PBEsol+DMFT run on HfV2C2 (space group Immm) finished: long-time d-shell moment in the paramagnet (maximum over sites) = 0.110 μB, largest instantaneous d-shell magnetic moment = 1.746 μB, quasiparticle mass enhancement factor m*/mb = 1.155
PBEsol+DMFT run on Heusler FeCo2Ge finished: long-time d-shell moment in the paramagnet (maximum over sites) = 2.572 μB, largest instantaneous d-shell magnetic moment = 2.760 μB
PBEsol+DMFT run on Rh2CdMg3 (space group Cmmm) finished: long-time d-shell moment in the paramagnet (maximum over sites) = 0.063 μB, largest instantaneous d-shell magnetic moment = 0.957 μB, quasiparticle mass enhancement factor m*/mb = 1.079
PBEsol+DMFT run on Ni2SnO4 (space group Fd-3m) (remark: not the ground state) finished: long-time d-shell moment in the paramagnet (maximum over sites) = 1.873 μB, largest instantaneous d-shell magnetic moment = 1.907 μB
PBEsol+DMFT run on SrCuCrAs2 (space group F222) finished: long-time d-shell moment in the paramagnet (maximum over sites) = 3.120 μB, largest instantaneous d-shell magnetic moment = 3.485 μB
PBEsol+DMFT run on RuAl2 (space group P4/mmm) finished: long-time d-shell moment in the paramagnet (maximum over sites) = 0.017 μB, largest instantaneous d-shell magnetic moment = 1.367 μB, quasiparticle mass enhancement factor m*/mb = 1.075
PBEsol+DMFT run on Fe2Pt2Ga (space group C2/m) finished: long-time d-shell moment in the paramagnet (maximum over sites) = 2.295 μB, largest instantaneous d-shell magnetic moment = 2.625 μB
PBEsol+DMFT run on TiZn2Ge (space group P4/mmm), on the lattice of HfZn2Ge finished: long-time d-shell moment in the paramagnet (maximum over sites) = 0.199 μB, largest instantaneous d-shell magnetic moment = 1.712 μB, quasiparticle mass enhancement factor m*/mb = 1.184
PBEsol+DMFT run on Ta2Ti2VN5 (space group P-6m2) finished: long-time d-shell moment in the paramagnet (maximum over sites) = 0.203 μB, largest instantaneous d-shell magnetic moment = 1.691 μB, quasiparticle mass enhancement factor m*/mb = 1.251
PBEsol+DMFT run on NiTi (space group P21/m), +3.6% shear strain between [100] and [010] finished: long-time d-shell moment in the paramagnet (maximum over sites) = 0.110 μB, largest instantaneous d-shell magnetic moment = 1.631 μB, quasiparticle mass enhancement factor m*/mb = 1.212
PBEsol+DMFT run on ZrMoSe3Te (space group P3m1), +3% shear strain between [1-100] and [0001] finished: long-time d-shell moment in the paramagnet (maximum over sites) = 0.069 μB, largest instantaneous d-shell magnetic moment = 1.802 μB, quasiparticle mass enhancement factor m*/mb = 1.024
PBEsol+DMFT run on Hf2FePd9 (space group P-3m1) (remark: not the ground state) finished: long-time d-shell moment in the paramagnet (maximum over sites) = 2.989 μB, largest instantaneous d-shell magnetic moment = 3.084 μB
PBEsol+DMFT run on Cs2FeF5 (space group P4/mmm) finished: long-time d-shell moment in the paramagnet (maximum over sites) = 4.801 μB, largest instantaneous d-shell magnetic moment = 4.819 μB
PBEsol+DMFT run on D019 Fe3Ga finished: long-time d-shell moment in the paramagnet (maximum over sites) = 1.464 μB, largest instantaneous d-shell magnetic moment = 2.184 μB, quasiparticle mass enhancement factor m*/mb = 3.844
PBEsol+DMFT run on AgPdO2 (space group Pmmm) finished: long-time d-shell moment in the paramagnet (maximum over sites) = 0.000 μB, largest instantaneous d-shell magnetic moment = 0.867 μB, quasiparticle mass enhancement factor m*/mb = 1.015
PBEsol+DMFT run on TiWGe2Si2 (space group C2) finished: long-time d-shell moment in the paramagnet (maximum over sites) = 0.073 μB, largest instantaneous d-shell magnetic moment = 1.631 μB, quasiparticle mass enhancement factor m*/mb = 1.062
PBEsol+DMFT run on TaNbMoMn (space group Imm2) finished: long-time d-shell moment in the paramagnet (maximum over sites) = 0.341 μB, largest instantaneous d-shell magnetic moment = 2.012 μB, quasiparticle mass enhancement factor m*/mb = 1.271
PBEsol+DMFT run on TiNbSe4 (space group P-3m1) finished: long-time d-shell moment in the paramagnet (maximum over sites) = 0.178 μB, largest instantaneous d-shell magnetic moment = 1.708 μB, quasiparticle mass enhancement factor m*/mb = 1.130
PBEsol+DMFT run on Ti2AgAl3 (space group Cmmm) finished: long-time d-shell moment in the paramagnet (maximum over sites) = 0.237 μB, largest instantaneous d-shell magnetic moment = 1.663 μB, quasiparticle mass enhancement factor m*/mb = 1.237
PBEsol+DMFT run on Rh3Co (space group Pm-3m) finished: long-time d-shell moment in the paramagnet (maximum over sites) = 0.910 μB, largest instantaneous d-shell magnetic moment = 1.718 μB, quasiparticle mass enhancement factor m*/mb = 1.647
PBEsol+DMFT run on HfVSe3Te (space group P3m1) finished: long-time d-shell moment in the paramagnet (maximum over sites) = 1.326 μB, largest instantaneous d-shell magnetic moment = 2.125 μB, quasiparticle mass enhancement factor m*/mb = 2.179
PBEsol+DMFT run on TiV2C2 (space group Immm) finished: long-time d-shell moment in the paramagnet (maximum over sites) = 0.094 μB, largest instantaneous d-shell magnetic moment = 1.753 μB, quasiparticle mass enhancement factor m*/mb = 1.180
PBEsol+DMFT run on Hf2CrMn3 (space group R-3m), +1.5% uniaxial strain along [1-100], other dimensions held finished: long-time d-shell moment in the paramagnet (maximum over sites) = 1.258 μB, largest instantaneous d-shell magnetic moment = 2.446 μB, quasiparticle mass enhancement factor m*/mb = 2.324
PBEsol+DMFT run on Ni4Sn5Ge3 (space group P-43m), +0.8% uniaxial strain along [001] finished: long-time d-shell moment in the paramagnet (maximum over sites) = 0.042 μB, largest instantaneous d-shell magnetic moment = 0.955 μB, quasiparticle mass enhancement factor m*/mb = 1.133